Simulation summary

silanol-terminated SiO2(101) in the α-cristobalite structure, αOH = 4.9 OH/nm² (single silanols only), reaction O-Fe(iPr-amd)* + NH3 → O-Fe(NH2)* + HiPr-amd (co-reactant's ligand exchange; following O-H* + Fe(iPr-amd)2 → O-Fe(iPr-amd)* + HiPr-amd; the grafted Fe is bonded to one O and one OH of the surface; iPr-amd = N,N'-diisopropylacetamidinato), 1.63 nm² cell | transition-state theory on rev-vdW-DF2//r²SCAN+rVV10 (remark: r2SCAN+rVV10 missed its lab check on barriers; the products lie above the transition state) | log10 of the surface reaction rate constant in s⁻¹, starting from the adsorbed state, at 300 °C 6.7 | log10 of the surface reaction rate constant in s⁻¹, starting from the adsorbed state, at 400 °C 7.5
polar orthorhombic HfO2 (Pca2_1, #29), N-on-O substitution neighboring a Ti-on-Hf substitution, charge +1, at a 3-fold site of O, C1 symmetry | HSE06 at r²SCAN's lattice | nitrogen–oxygen bond distance in the defect center 1.476 Å